Simulation summary

| formula | symmetry | system | functional | remark | result |
|---|---|---|---|---|---|
| Ca1 Co7 Si3 | I4/mmm, No. 139 | - | DFT-r2SCAN | - | density 6.39 g/cm³; energy above competing phases 39 meV/atom; cohesive energy 4.77 eV/atom; states at Fermi level 0.48 per eV per atom |
| Ca4 Pt1 | I4/mmm, No. 139 | - | DFT-r2SCAN | - | energy of formation -0.49 eV/atom |
| La1 N3 Zr2 | P6_3/mmc, No. 194 | - | DFT-r2SCAN | - | computed band gap 0.00 eV |
| As2 Ga1 K3 | Ibam, No. 72 | (010) facet | HSE06, as a correction to r2SCAN+rVV10 | - | ionisation energy by HSE06 2.52 eV; electron affinity by HSE06 at the most stable face 1.03 eV |
| Ni2 O7 Y2 | Fd-3m, No. 227 | - | DFT-r2SCAN | - | shear modulus 116 GPa; Young's modulus 294 GPa |
| Bi3 Ga4 S4 | P312, No. 149 | - | rev-vdW-DF2 | - | net moment 0.00 μB/atom |
| Ba4 Cs2 Ge6 Hf2 N17 Sc20 | Immm, No. 71 | - | DFT-r2SCAN | - | volume 17.8 Å³/atom |
| Ni2 O11 Si4 | P1, No. 1 | - | r2SCAN+U | - | net moment 0.24 μB/atom |
| Ga2 Pt3 Te2 | R-3m, No. 166 | - | DFT-PBEsol | - | density 12.23 g/cm³; energy above competing phases 179 meV/atom; states at Fermi level 0.47 per eV per atom |
| Bi6 Co5 Zr6 | P-4m2, No. 115 | - | DFT-r2SCAN | - | shear modulus 60 GPa; Young's modulus 154 GPa |
| Cr2Al | I4/mmm | (103) surface | DFT-r2SCAN | - | work function 4.82 eV |
| Gd1 Nb1 O6 Ti1 | Pna2_1, No. 33 | - | DFT-r2SCAN | - | density 6.07 g/cm³; cohesive energy 6.96 eV/atom |
| Mg4 O9 Sb2 | P-3c1, No. 165 | carriers: electrons | HSE06 with spin-orbit coupling where it matters, over all directions | - | mean electron mass 0.37 m_e |
| Ga1 Ge1 Mg1 N3 | P3m1, No. 156 | - | DFT-r2SCAN | - | bulk modulus 168 GPa |
| Se28 Ta15 | P321, No. 150 | - | r2SCAN+rVV10 | the magnetic order is undecided | net moment 0.00 μB/atom |
| Pt3 Si1 | Pm-3m, No. 221 | (111) facet | DFT-r2SCAN | on (111), O next to Si, H to Pt | barrier to splitting gaseous H2O in r2SCAN 0.43 eV; barrier to splitting adsorbed H2O in r2SCAN 0.95 eV; transition-state energy for splitting H2O in r2SCAN 0.43 eV; energy of H2O's fragments side by side in r2SCAN -0.87 eV |
| Cu1 Ge1 Ho3 S7 | P6_3, No. 173 | - | DFT-r2SCAN | 4f moments left out | net moment 0.00 μB/atom |
| Al1 O6 Ta1 Yb2 | P2_1/c, No. 14 | - | DFT-r2SCAN | - | shear modulus 101 GPa; Young's modulus 259 GPa |
| ordered CsGa0.5Al0.5Te2 | C2/c, No. 15 | - | G₀W₀@r2SCAN | - | computed band gap by G0W0 3.08 eV |
| Al3 B1 Ca1 O7 | C2, No. 5 | - | DFT-HSE06 | - | net moment 0.00 μB/atom |
| cubic BN | - | (110) facet | DFT-r2SCAN | - | ionization energy 6.08 eV |
| Si1 Ta1 | Immm, No. 71 | - | DFT-r2SCAN | - | shear modulus 113 GPa; Young's modulus 283 GPa |
| Cs2 S3 Sn1 | C2/c, No. 15 | - | DFT-r2SCAN | - | density 3.87 g/cm³; cohesive energy 3.35 eV/atom |
| Ca2 F1 N1 O1 Sr1 | Pnma, No. 62 | - | DFT-HSE06 | - | computed least direct gap 3.34 eV; computed band gap with spin-orbit coupling 3.34 eV; density 3.77 g/cm³; energy above competing phases 43 meV/atom |